Calculated properties

[GGA-PBEsol] monoclinic Cd₂ZnWO₆ in P2₁/c: polycrystalline shear wave velocity = 2.560 km s⁻¹, Debye temperature (elastic) = 381.0 K